crystal & symmetry & theory & K$_{0}$ [GPa] \\
\hline
Fe$_{5}$CoGeP$_{2}$ & Pm & r2SCAN & 115 \\
BaTi$_{2}$As$_{2}$ & I4/mmm & r2SCAN & 61 \\
Cu$_{3}$NbTe$_{4}$ & P3m1 & r2SCAN+rVV10 & 65 \\
Na2BaMgI6 & Pc & r2SCAN & 18 \\